crystal; case; functional; shortest Ir-Ir bond distance [Å]; longest Ir–Ir bond length [Å]; bond length between surface Ir and adsorbate N [Å]
adsorbate-free Ir(111); "surface Ir atom (bonded to 9 Ir, and to N of the adsorbate; 0.1 Å above the adsorbate-free surface's top heavy atom; one of 2 alike) beside intact adsorbed benzotriazole, surface coverage 0.98 nm⁻²"; r2SCAN+rVV10; 2.67; 2.77; 2.17